{"compound": "LuScAs2", "space_group": "P63mc", "method": "DFT (r2SCAN)", "net magnetization [μB per atom]": 0.00}
{"compound": "Zr3Os2Hg2", "space_group": "I4/mmm", "method": "DFT (r2SCAN)", "net magnetization [μB per atom]": 0.00}
{"compound": "Ca2HgN2", "space_group": "I4/mmm", "method": "r2SCAN+rVV10", "net magnetization [μB per atom]": 0.00}
{"compound": "LiNd5Cu2Ta(SO4)6(TeO3)6", "space_group": "P1", "method": "r2SCAN+U", "remark": "4f moments left out; the magnetic order is undecided", "net magnetization [μB per atom]": 0.02}
{"compound": "olivine-type Ca2GeO4", "method": "hybrid DFT (HSE06)", "net magnetization [μB per atom]": 0.00}
{"compound": "CuInAs2O4BrF", "space_group": "P-1", "method": "r2SCAN+rVV10", "net magnetization [μB per atom]": 0.00}
{"compound": "Th(OH)2F2", "space_group": "P42/mbc", "method": "DFT (r2SCAN)", "net magnetization [μB per atom]": 0.00}
{"compound": "KAl11O16F2", "space_group": "R-3m", "method": "DFT (r2SCAN)", "net magnetization [μB per atom]": 0.00}
{"compound": "Zn3Al6SiP4Se8", "space_group": "P2", "method": "DFT (r2SCAN)", "net magnetization [μB per atom]": 0.00}
{"compound": "Ti2V10W3Ag5", "space_group": "P4/mmm", "method": "DFT (r2SCAN)", "remark": "the magnetic order is undecided", "net magnetization [μB per atom]": 0.00}
{"compound": "Pb29TeSe30", "space_group": "P4/m", "method": "HSEsol", "net magnetization [μB per atom]": 0.00}
{"compound": "RuOsB2", "space_group": "P-6m2", "method": "DFT (r2SCAN)", "net magnetization [μB per atom]": 0.00}
{"compound": "TiVC", "space_group": "I-42d", "method": "DFT (r2SCAN)", "net magnetization [μB per atom]": 0.00}
{"compound": "Li2Al2SeS3", "space_group": "C2", "method": "DFT (r2SCAN)", "net magnetization [μB per atom]": 0.00}
{"compound": "Tl8Al4Si2Te3Se11", "space_group": "P1", "method": "DFT (r2SCAN)", "net magnetization [μB per atom]": 0.00}
{"compound": "Mg2IrCu3", "space_group": "R-3m", "method": "DFT (r2SCAN)", "net magnetization [μB per atom]": 0.00}
{"compound": "Ni3InSn4Sb", "space_group": "P3m1", "method": "DFT (r2SCAN)", "net magnetization [μB per atom]": 0.00}
{"compound": "Hf8Ti25Si15", "space_group": "I422", "method": "DFT (r2SCAN)", "net magnetization [μB per atom]": 0.00}
{"compound": "YWN3", "space_group": "C2/c", "method": "hybrid DFT (HSE06)", "net magnetization [μB per atom]": 0.00}
{"compound": "Na3Ga2(PO4)2F3", "space_group": "Cmcm", "method": "DFT (r2SCAN)", "net magnetization [μB per atom]": 0.00}
{"compound": "CsTi3PbBi3", "space_group": "R-3m", "method": "r2SCAN+rVV10", "net magnetization [μB per atom]": 0.00}
{"compound": "Ba6Mn5V2O3(PO4)(P2O7)5", "space_group": "P1", "method": "r2SCAN+U", "remark": "the magnetic order is undecided", "net magnetization [μB per atom]": 0.03}
{"compound": "Cs4TiO4", "space_group": "P42/nmc", "method": "DFT (r2SCAN)", "net magnetization [μB per atom]": 0.00}
{"compound": "Ca5Pd24Ag3", "space_group": "Cmm2", "method": "DFT (r2SCAN)", "net magnetization [μB per atom]": 0.00}